Simulation summary

When monoclinic NiCoSi₄ [C2/m, no. 12] is calculated with GGA-PBEsol, the volume is 12.6 Å^3/atom.
We ran GGA-PBE on substitutional Al on the Zn site (AlZn) in beta-brass (ZnCu) (1/16 substitution) and found that its DOS near EF (about ±0.4 eV) is 0.256 states/eV per atom.
When monoclinic Hg₃Cd₃Se₂STe₃ [Cm, no. 8] is calculated with Stillinger-Weber (force field), the isotropic aggregate VS is 1.703 km s⁻¹ and the θD from elastic constants is 182.1 K.
When InGaAlP3 [P3m1] is calculated with WC, the effective mass of electrons is 0.11 mₑ.
We ran GGA-PBEsol on a (001) slab of tetragonal NbTi₂N₃ [I4/mmm, no. 139] (6.5 Å slab) and found that its work function Φ is 3.09 eV.
When a (100) slab of orthorhombic Al₃N₂As [Imm2, no. 44] (8.2 Å slab) is calculated with r²SCAN+SOC, the ionization potential is 5.43 eV.
As measured, the (111) surface of SrF2 (Fm-3m) has a surface energy of 0.356 J/m² (single crystal, (111) face, cleavage). When a (111) slab of cubic strontium fluoride (13.5 Å slab) is calculated with GGA-PBE, the E_surf is 0.34 J m⁻².
We ran GGA-PBEsol on monoclinic Al₃Cu [C2/m, no. 12] and found that its DOS near EF (about ±0.4 eV) is 0.337 states/eV per atom.
When a neutral Mg-on-Cd antisite in MgCdTe2 [P3m1] (36-atom cell) is calculated with BLYP, the calculated largest energy gap near the Fermi level is 1.726 eV and the calculated HOMO-LUMO gap is 1.726 eV.
Measurements on bulk Yb (Fm-3m) find a band gap of 0 eV (a metal, no gap). When a (001) slab of β-ytterbium (5.4 Å slab) is calculated with HSE (remark: 4f levels left out), the calculated energy gap is 0.00 eV.
When CsCl-type AgLi is calculated with r²SCAN, the highest phonon frequency at q = 0 for the cell used in the calculation is 342.4 cm^-1.
When a neutral C-site vacancy (VC) (next to 3 Nb and 3 Ta) in monoclinic Nb₂Ta₂HfC₅ [Cm, no. 8] (cell size N_atoms = 30) is calculated with r²SCAN+SOC (remark: doubtful: the average over energy may be far from the value at the Fermi level itself, and can even change the other way), the DOS near EF (about ±0.4 eV) is 0.285 states/eV per atom.
We ran GGA-PBE on triclinic Nb₂LuYO₈ [P1, no. 1] and found that its volumetric mass density is 6.650 g/cm^3, its average nearest-neighbor distance ⟨dNN⟩ is 2.018 Å, its unit cell dimension a is 5.195 Å, its cell length b is 5.207 Å, its c-axis lattice parameter is 5.395 Å and its average distance from Y to its 7 nearest neighbors is 2.302 Å.
We ran WC on a neutral W-on-Ta antisite defect (WTa) in trigonal MoWTaP₃ [P3m1, no. 156] (cell size N_atoms = 24) and found that its DOS near EF (about ±0.4 eV) is 0.415 states/eV per atom.
We ran PET-OMat-S+D3(BJ) (machine-learned potential) on an atomically thin sheet of monoclinic MoW₂S₄Se₂ [Cm, no. 8] (1L) and found that its heat of formation is -0.75 eV/atom.
When monoclinic BiSbSeTe₂ [P2₁/m, no. 11] is calculated with r²SCAN+rVV10, the calculated energy gap is 0.34 eV.
When a (112̄0) slab of hexagonal CuCo [P6̄m2, no. 187] (6.1 Å slab) is calculated with GGA-PBE, the work function Φ is 3.91 eV.
When a neutral Se-on-S antisite defect (SeS) in trigonal PtNbSSe₃ [P3m1, no. 156] (cell size N_atoms = 24) is calculated with r²SCAN, the DOS near EF (about ±0.4 eV) is 0.411 states/eV per atom.
We ran GGA-PBE on CoNi2Si6 [I4/mmm] and found that its DOS near EF (about ±0.2 eV) is 0.150 states/eV per atom.
We ran LDA on a (001) slab of monoclinic ZnBa₂O₃ [C2/c, no. 15] (12.4 Å slab) and found that its ionization potential is 3.79 eV.
When the (100) surface of AgInSe2 [P4/nmm] (3.9 Å film) is calculated with WC (remark: doubtful: it includes the strain energy of another functional's geometry), the E_surf is 0.19 J m⁻².
We ran r²SCAN+rVV10 on a (010) slab of monoclinic AlGa₃N₃P [Cm, no. 8] (6.7 Å slab) and found that its conduction band minimum below the vacuum level is 3.56 eV.
When HfSi2GeO8 [P-1] is calculated with r²SCAN (remark: doubtful: it includes the strain energy of another functional's geometry), the mixing enthalpy with respect to C2/m Si₃GeO₈ and C2/m Hf₃GeO₈ is 80.65 meV per atom.
When Tc3Ni [Pm-3m] is calculated with GGA-PBEsol, the DOS near EF (about ±0.4 eV) is 0.873 states/eV per atom, the Voigt–Reuss–Hill shear modulus is 146.0 GPa, the Hill Young's modulus EH is 378.9 GPa, the highest phonon frequency at q = 0 for the cell used in the calculation is 212.8 cm^-1, the orientationally averaged unscreened plasma frequency is 7.652 eV and the bulk resistivity × MFP, directional mean is 5.259 10⁻¹⁶ Ω m².